Calculated properties

| Formula | Method | Remark | log10 of the desorption rate constant in s⁻¹ at 200 °C | log10 of the desorption rate constant in s⁻¹ at 300 °C | log10 of the desorption rate constant in s⁻¹ at 400 °C |
|---|---|---|---|---|---|
| cyclo-CH2CH2CH2CH2CHCH_ads at the Ir(100) surface | detailed balance with unit sticking on optB88-vdW//rev-vdW-DF2 | the same calculation in rev-vdW-DF2 missed its lab check on binding energies | -1.1 | 2.2 | 4.4 |